Simulation summary

crystal, case, functional, remark, intensity-weighted average harmonic wavenumber [cm^-1], harmonic frequency with H replaced by D [cm^-1]
Q³ α-cristobalite SiO2(101) surface (4.9 SiOH nm⁻²), "band of the Si-O stretch of OH bonded to Si (mixed with the motion of the slab's own bonds; bend of OH bonded to Si; the higher in wavenumber of 2 such; 4 modes per cell) at the reacting site after the step O-H* + MoCl5 → O-MoCl4* + HCl, 1.6 nm² cell", r2SCAN+rVV10, such values missed their lab check in r2SCAN+rVV10; the product may have lower forms, 979, 941